First-principles data

bixbyite In$_2$O$_3$ [No. 206], Hf–O complex (Hf$_{In}$–O$_{i}$), charge -1, C1 symmetry, atom: the defect's O, with 1 Hf, 3 In and 6 O as neighbours / DFT (r2SCAN) / largest eigenvalue of the on-site force-constant matrix (all other atoms held fixed) 22.9 eV/Å² / self-force constant along the middle principal axis with the rest of the lattice frozen 15.6 eV/Å² / smallest eigenvalue of the on-site force-constant matrix with all other atoms held fixed 6.40 eV/Å²